At the MACE-MPA-0 (machine-learned potential) level, BeZnTe2 in Cm shows an E − E(Pna21 ordering) of 27.23 meV/atom. At the optB88-vdW level, CdHgS2 in P21 (remark: doubtful: it includes the strain energy of another functional's geometry) shows an E − E(Pna21 ordering) of -0.399 meV/atom.